Calculated properties

An O atom (bonded to 2 In and 2 Ga; 2.81 Å from the defect) at an O vacancy holding two H (charge +2; as one H on metal and a hydroxyl; the missing O was bonded to 1 In and 2 Ga; nearest metals Ga at 1.6 Å, In at 2.1 Å, Ga at 2.7 Å, Ga at 3.0 Å and In at 3.2 Å) in a-InGaO (In:Ga = 1:1) was studied in r2SCAN meta-GGA (remark: such values missed their lab check; a learned potential made the glass), where its C_Q(¹⁷O) equals -3.28 MHz and its quadrupolar asymmetry parameter ηQ equals 0.66.
A Ga atom (bonded to 4 O; 2.72 Å from the defect) at interstitial H (charge +1; as a hydroxyl; nearest metals Zn at 2.5 Å, Zn at 2.6 Å, Ga at 2.7 Å, In at 2.7 Å and In at 2.9 Å) in amorphous In-Ga-Zn oxide (In:Ga:Zn = 2:2:1) was studied in r2SCAN meta-GGA (remark: such values missed their lab check; a learned potential made the glass), where its ⁷¹Ga quadrupolar coupling constant C_Q equals 24.7 MHz and its quadrupolar asymmetry parameter ηQ equals 0.62.
Within HISS, an interstitial platinum atom in alpha-quartz SiO₂ (net spin 1 μB at charge -1 and 0 μB at charge -2, in a metastable form at charge -1) (remark: one charge is never the lowest (negative U); this method missed its lab check) is found to have a (1−/2−) level relative to the valence band maximum of 5.22 eV and a (1−/2−) level's depth below the conduction band minimum of 3.75 eV.
Within r2SCAN+rVV10//rev-vdW-DF2, the dissociation of adsorbed Al(CH₃)₂F into adsorbed Al(CH₃)₂ and F on the Al/Ni-terminated NiAl(110) surface (remark: the same calculation in rev-vdW-DF2 missed its lab check; the top lies below the separated reactants or products) is found to have an activation energy from the adsorbed reactant of 0.59 eV and an apparent activation energy relative to the gas-phase reactant of -0.89 eV.
a parallel bilayer of WS2 in AbA AbA stacking (under a vertical pressure of 2 GPa, sites lettered from the bottom, anions in capitals) was studied in optB86b-vdW (remark: not checked against measurements; sensitive to the choice of valence shells), where its H − H(AbA BcB) equals 127.38 meV per unit cell and its d_int (distance between the layers' facing atomic planes) equals 3.425 angstrom.
Within r2SCAN + a Boltzmann size-effect model, L12 Cu₃Au ((110) top surface, current along [001], single crystal with fully diffuse surfaces) (remark: not checked against measurements; its bulk resistivity comes from a calculation that missed its lab check) is found to have a 295 K resistivity of a square nanowire, 5 nm × 5 nm cross-section of 20.2 μΩ cm, a 295 K resistivity of a square nanowire, 10 nm × 10 nm cross-section of 11.7 μΩ cm and a 295 K resistivity of a square nanowire, 20 nm × 20 nm cross-section of 7.39 μΩ cm.
Within r2SCAN+rVV10, a free-standing (111) film of 5 cation layers cut from polar orthorhombic (Pca21) ZrO2 (polar axis c, with 3 H2O taken up on each face and 1 × (H⁺ taken off on the positive face and H⁺ added on the negative face) per 46 Å² cell) (remark: not checked against measurements; sensitive to the arrangement of H; the k-mesh can miss a band edge) is found to have an electron affinity E_vac − EC (bulk EC, surface with positive bound polarization charge) of 1.43 eV and an E_vac − E_CBM(bulk) at the negative polar face of 1.86 eV.
The reaction Si-O + HCl → Si-Cl + H-O of one molecule with one Si-O bond in H-free a-SiO_xC_y with 9 at.% C (cell composition Si₄₂C₁₀O₆₄) (at one 1.63 Å bond picked as typical, with the attacked Si bonded to 4 O, and the leaving O to 2 Si at an angle of 134° to the bond) was studied in r2SCAN on r2SCAN+rVV10 geometries (remark: barely checked against measurements; the glass is a bond-switching model; probably about 0.2 eV too low, to judge by coupled cluster on molecules; the attacked bond doesn't fully break), where its reaction barrier measured from the free molecule and the empty glass equals 1.96 eV and its reaction barrier measured from the molecule's most stable state beside the bond equals 0.70 eV.
A Ga atom (with a share of the trapped electrons; neighbours O at 1.92, 1.98, 2.00 and 2.05 Å; nearest metal Ga at 2.63 Å; 1.58 Å from the defect) at an O vacancy (charge 0; the missing O was bonded to 3 Ga; nearest metals Ga at 1.5 Å, Ga at 1.6 Å, Ga at 2.5 Å, Ga at 3.3 Å and Ga at 3.3 Å) in amorphous Ga2O3 was studied in LAK on r2SCAN geometries (remark: such values missed their lab check; a learned potential made the glass), where its ⁷¹Ga quadrupolar coupling constant C_Q equals -13.8 MHz and its quadrupolar asymmetry parameter ηQ equals 0.82.
H2 adsorbed on a full inhibitor layer of 1,2,4-triazole (bound by triazole + OH* → C2H2N3* + H2O; 2.7 per nm²) on amorphous Al2O3 with 7.2 OH per nm² (1.11 nm² cell) was studied in r2SCAN+rVV10 (remark: this method missed its lab check on layers' densities and losses; one patch of a glass that a learned potential made; the slab has a lower form), where its molecular adsorption energy, E(surface + molecule) − E(surface) − E(molecule) equals -0.08 eV.
The reaction Mg(THF)* + 2 Cl* → Mg vacancy + MgCl2(THF)(g) at a top Mg atom (originally bonded to 5 Cl) on MgCl₂(101̄4) (1.56 nm² cell) was studied in rev-vdW-DF2//r2SCAN+rVV10 (remark: not checked against measurements), where its E_des(etch product) equals 2.91 eV.
Within transition-state theory on optB88-vdW//r2SCAN+rVV10, bis(ethylcyclopentadienyl)ruthenium adsorbed on a full inhibitor layer of acetic acid (bound by AcOH → C2H3O2* + ½ H2; 5.6 per nm²), less one molecule per cell, on clean (100) surface of TiN (1.78 nm² cell, gas at 10 Pa) (remark: not checked against measurements; its electronic state is in doubt; with estimated vibrations) is found to have a log10 of the fractional coverage of physisorbed or chemisorbed intact molecules in equilibrium with the gas at 250 °C, not counting reactions of -1.0.
Interstitial Ar in rhombohedral BaTiO3 (R3m) was studied in DD-RSH-CAM, where its shortest Ar–Ti separation, defect charge +4 equals 2.39 angstrom.
Within ωB97M-V//ωB97X-D3(BJ), the gas-phase reaction Ti(OH)₄⁻ → Ti(OH)₃ + OH⁻ (remark: not checked against measurements) is found to have a D(0 K) of 3.15 eV.
Within PBEsol at r2SCAN's lattice, Sn on Hf's site next to interstitial N in monoclinic HfO2 (P21/c) (charge -1, at a 3-fold site of O, C1 symmetry) is found to have a bond length r(N–O) in the defect centre of 1.435 angstrom.
Within r2SCAN + transition-state theory with r2SCAN vibrations, a missing aluminum atom in orthorhombic HfAl (Cmcm) (remark: this method missed its lab check on diffusion in compounds; a lower path may exist) is found to have a log10 of the defect diffusion coefficient along the b axis in cm²/s at 300 °C of -46.7.
wz-GaN with a cation-site Y concentration of 16.7% ((0001) film at +1% biaxial strain, one quasi-random Ga40Y8N48 cell, lowest unconstrained path found for polarization reversal in 48 formula units) was studied in DFT-LDA (remark: not checked against measurements), where its ferroelectric switching barrier equals 86.9 meV per formula unit.
Within rev-vdW-DF2 on r2SCAN+rVV10 geometries, the reaction Si-O + NH3 → Si-NH2 + H-O of one molecule with one Si-O bond in organosilica glass (SiCOH) with Si:CH3 = 3:1 (model composition Si₃₀C₁₀O₅₅H₃₀) (mean over 3 typical bonds) (remark: the same calculation in r2SCAN+rVV10 missed its lab check on reaction energies; the glass is a bond-switching model) is found to have a product-state energy with the free molecule plus empty glass as the zero of energy (negative = more stable) of 1.03 eV.
Within ωB97M-V//ωB97X-D3(BJ), gaseous ZnCl(NMe2) (name: chloro(dimethylamido)zinc) (remark: not checked against measurements) is found to have a vertical ionization energy of 8.09 eV, an IP_ad of 7.90 eV, an electron affinity (adiabatic) of 0.58 eV and a vertical electron detachment energy of the anion of 1.80 eV.
Within GGA-PBEsol, one Ru atom adsorbed on Si(111) with each topmost Si atom capped by a single Cl (remark: the same calculation in r2SCAN+rVV10 missed its lab check on metal adatoms; the adatom is metastable, as it's lower once it enters or rearranges the surface; it lies within the top layers, so is no ordinary adatom) is found to have a ΔE_ads from the free atom (negative = exothermic) of -5.832 eV.
O interstitial in low-density amorphous InGaZnO₄ (5.53 g/cm³) (at a site where it rests at charge 0 as a peroxide ion, with O bonded to Zn at 1.89 Å, In at 2.10 Å, and O bonded to Ga at 1.88 Å, Zn at 2.13 Å, Fermi level at the conduction band minimum, against ½O2) was studied in HSE06 hybrid DFT (remark: a learned potential made the glass; not checked against measurements, and a related check on crystals missed; a single hole may be bound too weakly; one site in one model; includes a lasting rearrangement of the glass), where its defect formation energy, q = -1 equals 0.61 eV.
Within RPBE//PBE0-D3(BJ), the gas-phase reaction MoO2I2 → MoOI2 + O (remark: not checked against measurements) is found to have a heat of reaction, ΔH, at 298 K of 618.8 kJ/mol.
Within rev-vdW-DF2, NH₂(ads) → NH(ads) + H(ads) on the Ni(111) surface (remark: this method missed its lab check) is found to have an activation energy from the adsorbed reactant of 0.74 eV.
Within RPBE ΔSCF on r2SCAN+rVV10 geometries, a Cl atom (bonded to 3 Ru of the surface) of reacted SiCl4 (split into Cl3Si (on Ru) and Cl (on Ru)) on clean Ru(0001) (coverage 0.99 per nm²) (remark: not checked against measurements; other products may be lower) is found to have a Cl 2p3/2 BE shift (after adding the work function of the surface without adsorbates, reference: Cl attached to Si in SiCl₄ vapor) of -2.86 eV.